First-principles data

crystal  space group  functional  mean atomic volume [Å³ per atom]
Rb4PF  P-6m2, hexagonal  PBEsol  32.3